Q: What does r²SCAN give for Zr4InN3 (P63/mmc, No. 194)?
A: The density of states within about 0.4 eV of the Fermi energy is 0.272 states/eV per atom.

Q: What does WC give for Sc_Al (6-fold site) in delta-Al3Ni2 (1 out of 18)?
A: The density of states within about 0.4 eV of the Fermi energy is 0.306 states/eV per atom.